Calculated properties

When the reaction H2O2* → 2 OH* on Ir(111) precovered with 1.9 (MeCp) per nm² (slab cell with a surface area of 1.61 nm²) is calculated with RPBE//rev-vdW-DF2 (remark: not checked against measurements), the surface reaction energy ΔE, each adsorbate in its own cell is -2.26 eV. When CH2CHCHCH2(ads) → CH2CHCHCH(ads) + H(ads) on the Rh(100) surface is calculated with optB88-vdW//rev-vdW-DF2 (remark: not checked against measurements), the surface reaction energy ΔE, each adsorbate in its own cell is 0.09 eV. We ran rev-vdW-DF2 on the dissociation of adsorbed CH3OH into adsorbed CH3 and adsorbed OH on Ru(10-15) bearing 1.2 1,3-cyclohexadiene molecules per nm² (1.69 nm² cell, chd: 1,3-cyclohexadiene) (remark: not checked against measurements) and found that its surface reaction energy ΔE, each adsorbate in its own cell is -1.22 eV. When the reaction CH3CCH* → CH3CC* + H* on Hf/N-terminated HfN(100) is calculated with r2SCAN+rVV10//rev-vdW-DF2 (remark: not checked against measurements), the surface reaction energy ΔE, each adsorbate in its own cell is -0.07 eV.